Simulation summary

With r²SCAN, we obtain for MoZrSi in Pnma a calculated band-gap energy of 0.00 eV.